Calculated properties

Crystal & Symmetry & Theory & Total magnetic moment per atom [μ_B/atom] \\
\hline
Ga2Ge2AsTe & R-3m & r2SCAN+rVV10 & 0.00 \\
SnHfBa$_2$O$_6$ & No. 225 & DFT (r2SCAN) & 0.00 \\
Sn$_8$Zn$_{16}$O$_{31}$Se & No. 8 & r2SCANh & 0.00 \\
PtLi$_2$Sb & No. 216 & r2SCAN+rVV10 & 0.00 \\